MgPb₂S₂Se [P3m1], (11-20) facet, t_film = 4.1 Å
functional: HSE03
ionization energy: 5.6 eV

Ga2S3 [Cmc21], sheet, 2 layers
functional: HSE06+D3
ionization energy: 7.3 eV

MgO2 [Pa-3], (110) surface, 6.8 Å film
functional: r2SCAN+D3(BJ)-ATM
ionization energy: 5.5 eV

Cu2CdGeS3Se [Cm], (010) surface, 11.7 Å film
functional: HSE03
ionization energy: 6.2 eV